Computed values

r2SCAN predicts that K3Na6As2P (Immm) (+3% biaxial strain in the (010) plane, other dimensions held) has a theoretical band gap of 1.0 eV.
PBEsol0 predicts that FeInF6 (#2) (-1.5% strain along the [11-20] axis, no transverse cell relaxation) has a theoretical band gap of 5.8 eV.
r2SCAN gives MoWN (#10) a theoretical band gap of 0.0 eV.
r2SCAN gives HgCdSeTe (#6) (remark: doubtful: the gap is so narrow that the bands may be crossed or inverted) a theoretical band gap of 0.1 eV.
HSE06 gives MnZrBa2O6 (#225) (remark: not the ground state) a theoretical band gap of 3.1 eV.
HSE06 predicts that Sn3Si6C (#44) (under biaxial strain of +1% in the (001) plane) has a theoretical band gap of 0.0 eV.
r2SCAN predicts that AlRu2Sc2 (#71) has a theoretical band gap of 0.0 eV.
CAM-B3LYP predicts that MgZnS2 (P-4m2) (remark: doubtful: differences from other cells or methods may come from unequal k-meshes, smearings or other settings) has a theoretical band gap of 6.6 eV.
DD-PBE0 gives Bi5SbWO12 (P1) a theoretical band gap of 3.4 eV.
WC gives Ti2PtNiSi2 (Pmn21) a theoretical band gap of 0.0 eV.
optB88-vdW predicts that Sn4CdS5 (#79) has a theoretical band gap of 0.2 eV.
LDA gives PtHfSi (#216) (+2% strain along the [001] axis, no transverse cell relaxation) a theoretical band gap of 1.3 eV.
LDA gives K4IClBr2 (#82) (under biaxial strain of +1.5% in the (001) plane) a theoretical band gap of 3.7 eV.
r2SCAN gives Pt2Ga2Al (P-3m1) (on the lattice of Ni2Ga2Al) a theoretical band gap of 0.0 eV.
mBJ gives ZnMg2O3 (#71) a theoretical band gap of 4.7 eV.
HSE06 predicts that Ni3RuSi8 (#221) (+2.4% biaxial strain in (001), no Poisson relaxation) has a theoretical band gap of 0.0 eV.
HSE06 gives NbTlOBr4 (#5) a theoretical band gap of 1.8 eV.
r²SCANh gives Mg4Hg2SeTe5 (#156) a theoretical band gap of 0.8 eV.
HSE06 predicts that Fr6Se2IBr (#187) has a theoretical band gap of 2.1 eV.
revM11 gives KCsSe (#131) (using the CsRbSe cell parameters) a theoretical band gap of 5.8 eV.
r²SCAN+SOC predicts that CaBa2SbBr2Cl (#123) has a theoretical band gap of 1.1 eV.
HSE06 gives InKO2 (#160) a theoretical band gap of 3.7 eV.
HSE06 predicts that RhTa (#63) has a theoretical band gap of 0.0 eV. In experiments on RhTa (phase not stated), the band gap is 0 eV (a metal, no gap).
PBEsol gives Al6IrRuFe4 (#139) a theoretical band gap of 0.0 eV.